Compound & Symmetry & System & Functional & Remark & Result \\
\hline
Zn$_{2}$AuTi & F-43m & - & r2SCAN & - & shortest Au–Zn bond length 2.71 Å; shortest Ti–Au bond length 2.71 Å; shortest Ti–Zn bond length 2.71 Å \\
Y4RuRh2 & I4/mmm & - & r2SCAN & - & electron occupation of the 4d subshell per yttrium atom 2.0; centroid of the occupied Y 4d PDOS (E$_{F}$ = 0) -2.14 eV; electron occupation of the 4d subshell per ruthenium atom 7.6; centroid of the occupied Ru 4d PDOS (E$_{F}$ = 0) -1.76 eV; electron occupation of the 4d subshell per rhodium atom 8.4; centroid of the occupied Rh 4d PDOS (E$_{F}$ = 0) -2.53 eV \\
Ti$_{2}$Ga$_{2}$O$_{7}$ & P2$_{1}$/c & - & r2SCAN & - & electron mass parallel to the b-axis 3.2 m_0; effective mass of electrons at an angle of 11° to the normal of the (100) plane 3.2 m_0; electron effective mass m$_{e}$* at 11° from c 12 m_0 \\
In$_{2}$Te$_{2}$Se & I4$_{1}$md & - & r²SCAN+rVV10 & - & main component V$_{zz}$ of the EFG tensor at Se -33.9 ×10²¹ V/m²; EFG asymmetry (Se) 0.39 \\
Rh$_{4}$Cu$_{3}$YO$_{12}$ & Im-3 & - & r²SCAN+U & - & Cu local moment 0.63 μB; Rh local moment 0.43 μB; O local moment 0.16 μB \\
KGaSnTe3 & Cmcm & - & r²SCAN+rVV10 & - & lightness in the CIE L*a*b* color space 67; CIELAB red-green coordinate a* 1; yellowness (b*) -2; chroma C* 2 \\
CuLaSrSe$_{3}$ & Cmcm & - & r²SCAN+rVV10 & - & mean Bader atomic volume of strontium 19.8 Å^3; mean Bader atomic volume of lanthanum 21.2 Å^3; mean Bader atomic volume of copper 15.2 Å^3; mean Bader atomic volume of selenium 33.4 Å^3 \\
NdPrO$_{2}$S & P3m1 & - & HSE06 & 4f levels left out & calculated energy gap 3.9 eV \\
Zn$_{4}$Co$_{2}$Y & I4/mmm & - & r2SCAN & - & elastic constant C$_{11}$ 193 GPa; elastic constant C$_{12}$ 86.1 GPa; elastic constant C$_{13}$ 49.1 GPa; elastic constant C$_{33}$ 258 GPa; elastic constant C$_{44}$ 44.9 GPa; elastic constant C$_{66}$ 72.3 GPa \\
C$_{20}$H$_{23}$N$_{3}$O$_{7}$ & P1 & - & r²SCAN+rVV10 & - & energy separation ΔE to the next valence band 0.52 eV \\
Al$_{3}$Ru$_{4}$Cr & P4/mmm & 99Ru Mössbauer spectrum & r2SCAN & - & mean IS (vs. metallic Ru) -0.28 mm/s \\
Tl2U3Te6 & C2/m & - & r²SCAN+rVV10 & - & electron occupation of the 6s subshell per thallium atom 1.9; centroid of the occupied Tl 6s PDOS (E$_{F}$ = 0) -5.23 eV; electron occupation of the 6p subshell per thallium atom 1.0; electron occupation of the 6d subshell per uranium atom 2.3; electron occupation of the 5f subshell per uranium atom 3.0; centroid of the occupied U 5f PDOS (E$_{F}$ = 0) -0.66 eV \\